DFT results

At the SOGGA11 level, a Sn atom occupying an Al lattice site (9-fold site) in Pd-Al compound PdAl3 (space group Pnma) (sublattice concentration 1/24) shows a N(E) within ~0.4 eV of EF of 0.259 states/eV per atom.
According to AM05, Y substituting for Ca in CaRuO3 (space group P6322) (1 in 6) has a N(E) within ~0.4 eV of EF of 0.576 states/eV per atom.
According to MS0, HfTa4Nb2C7 (space group C2/m) has a N(E) within ~0.4 eV of EF of 0.296 states/eV per atom.
According to r2SCAN, PdAuCu2In4Sn8 (space group C2/m) has a N(E) within ~0.4 eV of EF of 0.434 states/eV per atom and an alloy formation enthalpy from the P2/m parent compounds AuCuIn2Sn4 and PdCuIn2Sn4 of -0.219 meV per atom.
At the BEEF-vdW level, neutral Se on the Te site in Sn3TeSe3 (space group P2_1/m) (simulation box of 28 atoms) shows a N(E) within ~0.4 eV of EF of 0.366 states/eV per atom.
At the HSE06 level, a neutral missing Au atom in manganese gold nitride Mn2AuN (space group R-3m) (simulation box of 28 atoms) shows a N(E) within ~0.4 eV of EF of 0.301 states/eV per atom, a degree of spin polarisation around EF of 37.26 %, a net spin magnetic moment per cell of 57.92 Bohr magnetons and a maximum local spin moment of 3.974 Bohr magnetons.
At the PBEsol level, Fe substituting for Rh in V6RhCu (space group Pm-3) (1 in 4) shows a N(E) within ~0.4 eV of EF of 1.029 states/eV per atom.
According to LDA, δ-Al3Ni2 has a N(E) within ~0.4 eV of EF of 0.293 states/eV per atom.
At the PBEsol level, the Ca-Hg compound Ca5Hg3 (space group Fmmm) shows a N(E) within ~0.4 eV of EF of 0.892 states/eV per atom.
At the r2SCAN level, Pb substituting for Mo in MoIr3 (space group P63/mmc) (1 in 6) shows a N(E) within ~0.4 eV of EF of 0.531 states/eV per atom.
According to r2SCAN+SOC, a neutral missing Zn atom (site 4 of 5) in La-Zn-Ga compound La2Zn7Ga (space group P-4m2) (simulation box of 30 atoms) has a N(E) within ~0.4 eV of EF of 0.578 states/eV per atom.
According to MS-B86bl, the tantalum tungsten arsenide TaW5As6 (space group Amm2) has a N(E) within ~0.4 eV of EF of 0.546 states/eV per atom.
According to r2SCAN+SOC, B11 TiAg has a N(E) within ~0.4 eV of EF of 0.513 states/eV per atom.
According to r2SCAN, a neutral Ti vacancy (13-fold site) in Ti4CoPd (space group P4/mmm) (24-atom cell) has a N(E) within ~0.4 eV of EF of 0.787 states/eV per atom, a degree of spin polarisation around EF of 0.19 %, a net spin magnetic moment per cell of 6.052 Bohr magnetons and a maximum local spin moment of 1.225 Bohr magnetons.
At the HSE06 level, AlB2-type magnesium diboride (space group P6/mmm) shows a N(E) within ~0.4 eV of EF of 0.173 states/eV per atom.
At the GFN1-xTB (tight binding) level, a B atom occupying a Ge lattice site (site 4 of 5) in ordered Sn0.1Ge0.9 (space group Cm) (sublattice concentration 1/27) shows a N(E) within ~0.4 eV of EF of 0.163 states/eV per atom.
According to r2SCAN, the Au-Cd compound Au7Cd3 (space group C2/m) has a N(E) within ~0.4 eV of EF of 0.269 states/eV per atom.
According to HSE06, In5AlN4As2 (space group P3m1) has a N(E) within ~0.4 eV of EF of 0.114 states/eV per atom.
According to r2SCAN+D3(BJ)+SOC, a neutral La vacancy in LaPt2Ag3 (space group P6/mmm) (36-atom cell) has a N(E) within ~0.4 eV of EF of 0.340 states/eV per atom.
At the r2SCAN+D3(BJ)-ATM level, Ta substituting for Ca (site 3 of 3) in SrCa3Cu4 (space group P3m1) (1 in 12) shows a N(E) within ~0.4 eV of EF of 0.652 states/eV per atom.
At the r2SCAN level, a Ta atom occupying a Ti lattice site in Ti-Al compound TiAl7 (space group P2/m) (sublattice concentration 1/4) shows a N(E) within ~0.4 eV of EF of 0.438 states/eV per atom.
According to OFR2, the Sr-Zn-Ga-Sn compound SrZnGa2Sn (space group Imm2) has a N(E) within ~0.4 eV of EF of 0.235 states/eV per atom.
According to PBEsol, a Zn atom occupying a Fe lattice site in barium iron indium oxide Ba3Fe2InO9 (space group P-3m1) (sublattice concentration 1/4) has a N(E) within ~0.4 eV of EF of 0.385 states/eV per atom, a degree of spin polarisation around EF of -19.45 %, a net spin magnetic moment per cell of 10.2 Bohr magnetons and a maximum local spin moment of 2.288 Bohr magnetons.
According to HSE06, In substituting for Sc (site 1 of 3) in Sc5Ti3N8 (space group R-3m) (10% In) has a N(E) within ~0.4 eV of EF of 0.201 states/eV per atom.